{"formula": "Au2MoCO6", "sg": "P-1", "xc": "r2SCAN+rVV10", "net spin moment [μ_B/atom]": 0.00}
{"formula": "HfTiSe3", "sg": "P-1", "xc": "r2SCAN+rVV10", "net spin moment [μ_B/atom]": 0.00}
{"formula": "Cu2NiIn", "sg": "Pmmn", "xc": "DFT (r2SCAN)", "net spin moment [μ_B/atom]": 0.00}
{"formula": "ZnSc2S4", "sg": "Pnma", "xc": "DFT (r2SCAN)", "net spin moment [μ_B/atom]": 0.00}